Within DFT (PBEsol), a neutral F-site vacancy (site 1 of 3) in AgRhF5 (space group C2/c, No. 15) (28-atom supercell, elemental reference states) is found to have a formation energy E_f of 2.88 eV.
A neutral Cr-site vacancy in CrAl7 (space group Fm-3m, No. 225) (supercell of 32 atoms, under aluminum-rich conditions) was studied in MACE-MPA-0 (machine-learned potential), where its formation energy E_f equals 0.45 eV.
Within DFT (LDA), a neutral Al-site vacancy (site 1 of 2) in In3AlN4 (space group Pm, No. 6) (32-atom supercell, elemental reference states) (remark: doubtful: it includes the strain energy of another functional's geometry) is found to have a formation energy E_f of 9.31 eV.
Within DFT (r2SCAN), neutral interstitial H in MgLaPdSi2 (space group I-4m2, No. 119) (25-atom supercell, elemental reference states) (remark: doubtful: a label or description may not fit the structure that was computed) is found to have a formation energy E_f of 0.34 eV.
Within SCAN, a neutral Si vacancy (site 4 of 5) in GeSi5 (space group P63mc) (48-atom cell, Ge-rich) (remark: doubtful: it includes the strain energy of another functional's geometry) is found to have a formation energy E_f of 3.05 eV.
Within DFT (PBEsol), a neutral K-site vacancy in elpasolite-type K2LiFeF6 (30-atom supercell, elemental reference states) is found to have a formation energy E_f of 4.95 eV.
A neutral Rh-on-Ni antisite in HfIrRhNi (space group Pmmm) (32-atom cell, from the pure elements) was studied in DFT (r2SCAN), where its formation energy E_f equals -0.38 eV.
A neutral Ge-site vacancy in PdPtGe (space group P63mc, No. 186) (36-atom supercell, elemental reference states) was studied in PET-OMat-S (machine-learned potential), where its formation energy E_f equals 2.33 eV.